Rb2CaZn2SeS3 (Cm); HSE; formation enthalpy: -1.37 eV atom⁻¹